compound	space group	functional	energy of mixing from InGa4BP6 and InAl4BP6 in the Cm structure [meV/atom]
InAlGa3BP6	Cm, monoclinic	GFN1-xTB (tight binding)	-24.28
InAl3GaBP6	Cm, monoclinic	GFN1-xTB (tight binding)	-23.81